Computed values

When F6K2LaNa [P4/mbm, no. 127] is calculated with BLYP+D3 (remark: doubtful), the hole mass (harmonic mean over directions) is 4.059 m_e.

When AsBrC [R3m, no. 160] (under biaxial strain of -1% in the (0001) plane) is calculated with DFT (LDA), the hole mass (harmonic mean over directions) is 0.673 m_e, the energy relative to the unstrained cell is 0.686 meV/atom and the mean in-plane stress, positive in tension is -0.279 GPa.

When AgBGeS4 [I-4] is calculated with DFT-r2SCAN, the hole mass (harmonic mean over directions) is 2.164 m_e and the median energy of the optical transitions is 5.732 eV.

We ran rVV10 on C5FeO5 [C2/c, no. 15] (P = 1.5 GPa) (remark: doubtful) and found that its hole mass (harmonic mean over directions) is 5.216 m_e.

When C18H14O2Se2 [P-1, no. 2] (biaxially strained by +3% in the (001) plane, cell otherwise fixed) is calculated with rVV10 (remark: doubtful), the hole mass (harmonic mean over directions) is 1.394 m_e.

We ran DFT-PBEsol on SiC [P3m1] (-1% uniaxial strain along [1-100]) and found that its hole mass (harmonic mean over directions) is 0.641 m_e, its median energy of the optical transitions is 7.221 eV, its energy relative to the unstrained cell is 1.534 meV/atom and its uniaxial stress, positive in tension is -4.694 GPa. Measurements on unstrained SiC (phase not stated) find a hole mass of 1 m_e.

When 1T-CCl2Sc2 is calculated with DFT (LDA) (remark: doubtful), the hole mass (harmonic mean over directions) is 0.876 m_e.

We ran mTASK on CdHgS2 [Pna21, no. 33] (biaxially strained by +1.5% in the (001) plane, cell otherwise fixed) and found that its hole mass (harmonic mean over directions) is 0.356 m_e.

We ran DFT-PBEsol on PS2ScSe2 [P1, no. 1] and found that its hole mass (harmonic mean over directions) is 1.099 m_e, its shear modulus (Hill average) is 15.31 GPa, its Young's modulus (Hill average) is 38.83 GPa, its Poisson's ratio (Hill average) is 0.268 and its longitudinal speed of sound in a polycrystal is 3.737 km/s.

We ran mBJ on BCuS2 [P21, no. 4] (+0.75% [001] uniaxial strain) (remark: doubtful) and found that its hole mass (harmonic mean over directions) is 1.561 m_e.

We ran DFT-PBEsol on calcium nitride chloride [R-3m, no. 166] (strained +1.5% in shear between [1-100] and [11-20]) (remark: doubtful) and found that its hole mass (harmonic mean over directions) is 2.239 m_e.

When C14H16Cl2N2O6 [P-1, no. 2] (under biaxial strain of +1.2% in the (100) plane) is calculated with r2SCAN+D4, the hole mass (harmonic mean over directions) is 4.587 m_e.

We ran DFT-PBEsol on OSr2Te [P4/nmm, no. 129] (P = 4 GPa) and found that its hole mass (harmonic mean over directions) is 0.581 m_e and its median energy of the optical transitions is 5.531 eV.

When tetragonal CHN [I4mm] (at 2 GPa) is calculated with r2SCAN+D4 (remark: doubtful), the hole mass (harmonic mean over directions) is 2.138 m_e.

We ran LAK on Na4MgSi2Se6 [C2] (-3% uniaxial strain along [100]) (remark: doubtful) and found that its hole mass (harmonic mean over directions) is 1.449 m_e.

When C5H7N11O6 [P-1, no. 2] is calculated with r2SCAN+D3(BJ) (remark: doubtful), the hole mass (harmonic mean over directions) is 4.967 m_e.